{"formula": "intermetallic LaPtAuGa₂", "sg": "P4/nmm, No. 129", "case": "(110) slab, t_film = 6.6 Å", "xc": "PBEsol", "work function Φ [eV]": 3.87}
{"formula": "Y25Sb5Se18Cl2", "sg": "C2", "case": "close pair", "xc": "r2SCAN", "lattice parameter along the a axis [Å]": 13.81, "lattice parameter b [Å]": 20.62, "cell parameter along the c axis [Å]": 10.17, "d_min(Cl–Cl) [Å]": 3.638}
{"formula": "Cs₂As₃ (cesium arsenide)", "sg": "Fmmm, No. 69", "xc": "PBEsol+D3(BJ)", "enthalpy of formation [eV/atom]": -0.53}
{"formula": "Ti2MoGe2Si4", "case": "(001) film, about 13 Å thick (on the ordered crystal's own axes)", "xc": "PBEsol", "lattice parameter along the a axis [Å]": 4.732, "lattice parameter b [Å]": 8.219, "nearest-neighbor distance averaged over all atoms [Å]": 2.554, "vertical height h between the lowest and highest atoms [Å]": 11.00}